crystal & symmetry & system & functional & remark & result \\
\hline
hafnon (HfSiO$_4$) & - & point defect H$_{\mathrm{i}}$, charge-state-specific ground-state geometry & HSE06 hybrid DFT & not checked against measurements & minimum principal component of the elastic dipole tensor, charge state +1, Fermi level at the valence band maximum (positive for expansion) -0.5 eV; median eigenvalue of P$_{ij}$ for q = +1 and E$_F$ = E$_v$ (positive = lattice expansion) 2.6 eV; largest eigenvalue of the defect force-dipole tensor at charge +1, with the Fermi level at the valence band edge (positive when the defect expands the lattice) 5.9 eV \\
Al$_2$O$_3$(0001) (α phase, bare surface) & - & band of the symmetric N-C stretch of CH3 bonded to N (mixed with the rock of CH3 bonded to N; one mode per cell) at the reacting site after the step SiMe3(NMe2) → SiMe3* + NMe2*, cell area 1.4 nm² & rev-vdW-DF2 & not checked against measurements; the product may have lower forms & out-of-plane IR intensity per cell 37 km/mol \\
dissociative electron attachment to gas-phase SCl$_2$ yielding Cl⁻ and SCl & - & - & CCSD(T)//ωB97X-D3(BJ) & not checked against measurements & reaction threshold energy from thermochemistry at 0 K -1.01 eV \\
gas-phase dissociative ionization e⁻ + PhCN → C7H4N (SMILES N#Cc1[c]cccc1) + H⁺ + 2 e⁻ & - & parent molecule: benzonitrile & PBE0-D3(BJ)//ωB97X-D3(BJ) & - & reaction threshold energy from thermochemistry at 0 K 18.35 eV \\
Si & Fd-3m & interstitial C at the 30° Shockley partial, Burgers vector 1/6⟨112⟩, line along ⟨110⟩, glide plane (111), core structure: glide set, with its core atoms paired along the line, one defect per 15.4 Å of line & r2SCAN meta-GGA & - & shortest bond length of C at the dislocation core in the 0 charge state 1.73 Å; net atomic charge of C at the dislocation core from Löwdin population analysis, charge state 0 -0.94 e; distance from the dislocation core center to the most stable site, q = 0 1.7 Å; ΔV/V (Voronoi) of its most favorable site in the clean core (q = 0) 2.2 % \\
the aqueous cleavage of the B-O bond of B(OH)2-OB(OH)2 (a cluster model of B2O3) by water (helped by H3PO4) & - & 3 further explicit waters, etchant at 1 mol/L, associative path & ωB97M-V/C-PCM//B3LYP-D4 & this method missed its lab check & ΔG$_{RC}$ relative to isolated reactants (T = 25 °C) 18.5 kJ mol⁻¹; activation free energy from the separated reactants to the first transition state (B–O bond formation) at 25 °C 41.7 kJ mol⁻¹; ΔG$_{IM}$ relative to the sum of the isolated reactants (adduct intermediate, T = 25 °C) 33.8 kJ mol⁻¹; ΔG$_{TS2}$ (B-O breaking + 2 H transfers, T = 25 °C, relative to the free reactants) 39.9 kJ mol⁻¹; relative free energy of the product complex (PC) at 25 °C, with the sum of the isolated reactants set to zero 8.1 kJ mol⁻¹ \\
clean GaAs(001)-β2(2×4) & - & reaction AsH2C(CH3)3(g) → AsHC(CH3)3* + H* (dissociative adsorption; AsHC(CH3)3 goes to the Ga atom and H to the As atom) at a threefold atom at the trench's edge and the dimer atom that it bears (bare Ga and bare As), 2.55 nm² cell & r2SCAN+rVV10 & not checked against measurements & E$_{ads}$ before reaction (negative = bound) -1.16 eV; product energy referenced to the separated reactants -0.90 eV \\
gaseous RuClBr2 & - & name: dibromochlororuthenium & ωB97M-V//ωB97X-D3(BJ) & - & negative-ion energy change on relaxing from the neutral's geometry -0.71 eV \\
the reaction cyclo[C(C)CCHC(CC)CHCH]* → CCHC(CC)CHCHCC* on Ru(0001) precovered with 9.8 O per nm² & - & 1.02 nm² cell & harmonic transition-state theory on RPBE//rev-vdW-DF2 & the layer rearranges into a higher form than its reference, and a lower one may exist; an adsorbed state may be short-lived & base-10 logarithm of the reverse reaction rate constant in s⁻¹ at 300 °C 5.3 \\
the gas-phase ion-pair formation e⁻ + TiCl3Br → TiCl3⁺ + Br⁻ + e⁻ & - & - & ωB97M-V//ωB97X-D3(BJ) & not checked against measurements & reaction threshold energy from thermochemistry at 0 K 8.79 eV \\
bare Ge(100) slab with buckled Ge–Ge dimers in p(2×2) periodicity & - & reaction SnCl4 → SnCl3* + Cl*, at a gas pressure of 10 Pa, in a 1.28 nm² simulation cell & transition-state theory on HSE06-D3(BJ)//r2SCAN+rVV10 & r2SCAN+rVV10 missed its lab check on sticking probabilities; a lower path may exist; an upper limit; no saddle was found; with estimated vibrations & log10(r$_{net}$ / s⁻¹) per site at 150 °C, competing reactions neglected 4.2; log10(r$_{net}$ / s⁻¹) per site at 250 °C, competing reactions neglected 4.2; log10(r$_{net}$ / s⁻¹) per site at 350 °C, competing reactions neglected 4.1; log10(r$_{net}$ / s⁻¹) per site at 450 °C, competing reactions neglected 4.1 \\
cubic Al$_3$Sc & Pm$\bar{3}$m & unsupported (111) film with a thickness of 0.94 nm, made, 4-atomic-layer-thick film & RPBE on rescaled r2SCAN geometries & this method missed its lab check on elements' work functions & Φ 4.18 eV \\
polar Pca2₁ phase of HfO$_2$ with 6.25 cat.% La and 6.25 cat.% Nb & - & unstressed, one Hf$_{28}$La$_2$Nb$_2$O$_{64}$ SQS, uniform polarization inversion, SA-type oxygen displacement across the cation planes, Pbcm structure on the path & r2SCAN+rVV10 & this method missed its lab check; real films switch at far lower fields & intrinsic coercive field from the maximum slope of the switching path, forward 17.2 MV/cm; backward intrinsic coercive field (maximum-slope estimate from the switching path) 16.2 MV/cm \\
gas-phase dissociative ionization e⁻ + GaH2(OiPr) → GaH(OiPr) + H⁺ + 2 e⁻ & - & - & B2GP-PLYP-D3(BJ)//ωB97X-D3(BJ) & not checked against measurements & reaction threshold energy from thermochemistry at 0 K 16.88 eV \\
α-cristobalite SiO$_2$(101) surface with a single-silanol density of 4.9 nm⁻² & - & reaction O-H* + SiPh(OMe)3 → O-SiPh(OMe)2* + MeOH (first ligand exchange), 1.63 nm² surface cell & r2SCAN+rVV10 & not checked against measurements & E$_{ads}$ before reaction (negative = bound) -1.18 eV; reaction energy ΔE, separated reactants → separated products -0.66 eV; energy of the separated products relative to the separated reactants, at the best site found -0.91 eV; E(adsorbed products) − E(separated reactants), before desorption -1.06 eV; E$_{des}$ of the gaseous product 0.41 eV \\
one Cu atom on suspended single-layer 1T-PtSe$_2$ with a closest-spaced pair of V_Se, one per face & - & - & rev-vdW-DF2 on r2SCAN+rVV10 geometries & the same calculation in r2SCAN+rVV10 missed its lab check & E$_{sheet}$ + E$_{free}$ atom − E$_{sheet}$+atom at the most stable site 3.48 eV; energy of the lowest-energy site referenced to the adatom on the pristine sheet -1.75 eV \\